Calculated properties

We ran HSE06 on orthorhombic RbBC7 (space group Ama2) and found that its calculated band gap is 0.66 eV.
We ran r²SCAN+U on orthorhombic MoV2O5 (space group Cmcm) and found that its net moment is 0.75 μB per atom.
When trigonal P2S5 (space group P31m) is calculated with r²SCAN+rVV10, the volume is 26.3 Å³ per atom.
We ran HSE06 on tetragonal Be6SiP2S (space group P-4m2) and found that its calculated band gap is 0.83 eV.